HSE12 gives the (11-20) surface of Ti4AlSiC2 (space group P-6m2) (6.1 Å film) a work function of 3.02 eV. PBEsol gives the (11-20) surface of corundum-type Ti2O3 (space group R-3c) (5.0 Å film) a work function of 3.68 eV. In experiments on Ti2O3 (R-3c), the work function is 3.9 eV (single crystal, (10-12) face, UHV cleaved). PBEsol predicts that the point defect Ta_Ce in a sheet of CeH2P2O6 (1/4 substitution) has a work function of 4.62 eV. PBEsol predicts that ZrPd2Ag(110) (space group No. 123) (9.7 Å slab) has a work function of 4.39 eV. r2SCAN gives the (100) surface of LaRh2Si2 (space group I4/mmm) (8.2 Å film) a work function of 4.01 eV. LDA gives YGeS(100) (space group No. 129) (11.2 Å slab) a work function of 4.48 eV. HISS gives the (11-20) surface of ScAuIn (space group P-6m2) (4.7 Å film) a work function of 4.09 eV. r2SCAN+SOC predicts that LaYGa2(110) (space group No. 123) (5.1 Å slab) has a work function of 2.96 eV. HSE06 predicts that Fe5Ir(010) (space group No. 65) (13.0 Å slab) has a work function of 3.18 eV. HSE06 gives the (010) surface of Zr5TiZn6 (space group Cmmm) (13.8 Å film) a work function of 3.96 eV. HISS gives NiCu4(101) (space group No. 139) (7.4 Å slab) a work function of 4.38 eV. HSE06 gives a (0001) thin film of Rh2Ni3 (thickness ≈ 10 Å, indexed as {111} in the underlying cubic cell) a work function of 4.28 eV.